Al3Bi2Te (I4/mmm) / r2SCAN+rVV10 / net moment: 0.0 μB/atom
ordered Cd0.75Zn0.25Se (I-42m, No. 121) / HSE06 / net moment: 0.0 μB/atom